atomic nitrogen adsorbed on the Mo(110) surface at a cyclopentadienyl precoverage of 2.3 nm⁻² (supercell area of 1.75 nm²) was studied in r2SCAN+rVV10//rev-vdW-DF2 (remark: the same calculation in rev-vdW-DF2 missed its lab check on clean surfaces), where its formation energy relative to NH3(g) and H2(g) equals -1.12 eV.